{"compound": "KYSiS₄", "space_group": "No. 4", "method": "DFT-HSE06", "mean S NN distance [angstrom]": 2.113}